First-principles data

- Ta4SbC2As in P-6m2: rev-vdW-DF2 average DOS within approximately ±0.2 eV of the Fermi level 0.395 states/eV per atom
- ordered In0.8Al0.2As0.8Sb0.2 in R3m, shear strain of +0.75% between the [1-100] and [11-20] directions: r2SCAN E(ε) − E(0) 0.164 meV atom⁻¹, tangential stress 0.245 GPa
- Nb2Cr3Co in R-3m: r2SCAN atomic volume 13.4 A^3/atom
- Ba5In in P4/mmm, ε_biax = -1.2% in the (100) plane: TASK average DOS within approximately ±0.2 eV of the Fermi level 1.096 states/eV per atom
- TiRh7 in Fm-3m: SevenNet-l3i5 (machine-learned potential) atomic volume 14.3 A^3/atom
- KGeTaO5 in C2/c: r2SCAN CBM effective mass 0.72 m_0
- Cu2Al3 in P-3m1, shear strain of +2.4% between the [11-20] and [0001] directions: r2SCAN lowest optical-branch frequency at the BZ center (negative for an imaginary mode) 129.6 cm^-1
- MgRh2Al in P4/mmm: LDA (remark: without LO-TO splitting) highest Γ-point phonon frequency 361 cm^-1
- WMoRhAg in Pmmm: PBEsol (remark: without LO-TO splitting) highest Γ-point phonon frequency 226 cm^-1
- ZnGaPS in R3m: r2SCAN lowest optical-branch frequency at the BZ center (negative for an imaginary mode) 77.89 cm^-1, average electronic part of the relative permittivity 7.245, direction-averaged lattice contribution to the thermal conductivity at 300 K 31.57 W/(m·K), phonon thermal conductivity κph in the plane normal to c at 300 K 30.56 W/(m·K), Tr(κL)/3 at 300 K with zero isotopic mass variance 33.07 W/(m·K), long-wavelength refractive index n∞ averaged over polarisation directions 2.692
- ordered NbNiSi0.25Ge0.75 in I4mm, uniaxial [110] strain of +1.5%: r2SCAN+SOC atomic volume 14.1 A^3/atom
- Fr2CsK3Br6 in C2/m: r2SCAN+rVV10 atomic volume 41.4 A^3/atom
- Nb5Mo3 in P4/mmm, ε_biax = +2% in the (100) plane: OFR2 average DOS within approximately ±0.2 eV of the Fermi level 0.863 states/eV per atom
- MnZnSe2 in P-4m2: r2SCAN+rVV10 (remark: not the ground state) total magnetic moment per atom 1.25 μ_B/atom
- YScPtPd in F-43m: PBEsol (remark: without LO-TO splitting) highest Γ-point phonon frequency 211 cm^-1
- Al3PSb2 in I-4m2, 3 GPa: LMBJ calculated smallest direct gap 1.415 eV
- Pt4Pd in R-3m: r2SCAN atomic volume 15.2 A^3/atom
- Li2SnN2 in P-3m1: HSE06 calculated smallest direct gap 3.453 eV
- lutetium orthoarsenate in P4/nbm: HSE06 calculated energy band gap 5.41 eV
- ordered Mg0.2Cd0.4Zn0.4Te in R3m: PET-MAD-S 1.6 (machine-learned potential) bulk modulus B 40 GPa
- AgLaSn in P4/nmm: PBEsol product of resistivity and electron mean free path along the c direction 58.60 10⁻¹⁶ Ω m²
- BaZn2Al3 in P6/mmm: r2SCAN product of resistivity and electron mean free path along the c direction 12.72 10⁻¹⁶ Ω m²
- RbKBaSnI6 in R3: r2SCAN+SOC directionally averaged hole effective mass (harmonic mean) 1.247 m_0, energy of mixing ΔE_mix (reference states: K2BaSnI6 and Rb2BaSnI6, both in space group R3) 1.681 meV atom⁻¹
- ordered Sn0.5Ge0.5Se0.5Te0.5 in R3m: PBEsol bulk modulus B 44 GPa
- Hf3VC4 in Pm-3m: PBEsol bulk modulus B 261 GPa
- ordered Mg0.4Hg0.2Zn0.4Te in R3m: HSE06 formation energy per atom -0.70 eV per atom
- zinc-blende ZnSe in F-43m, uniaxial [001] strain of -1.5%: r2SCAN E(ε) − E(0) 0.804 meV atom⁻¹, applied uniaxial stress (σ > 0 for tension) -0.740 GPa
- V2MoFe in Fm-3m: HSEsol lowest optical-branch frequency at the BZ center (negative for an imaginary mode) 243.3 cm^-1
- HfSnPtSe6 in R3: LDA (remark: doubtful: it includes the strain energy of another functional's geometry) formation energy per atom -0.61 eV per atom
- magnesium telluride in P42/mnm, 1 GPa: LDA average electronic part of the relative permittivity 5.414, long-wavelength refractive index n∞ averaged over polarisation directions 2.327, birefringence (ne − no) 0.000
- ScGe2SbSeS4 in Cm: PET-OMat-S (machine-learned potential) (remark: doubtful: the cell and its end members may not have kept one structure) energy of mixing ΔE_mix (reference states: ScGe2SbSe5 and ScGe2SbS5, both in space group Cm) 4.097 meV atom⁻¹
- In2Ga2Se3Te in Cm: r2SCAN+rVV10 CBM effective mass 0.12 m_0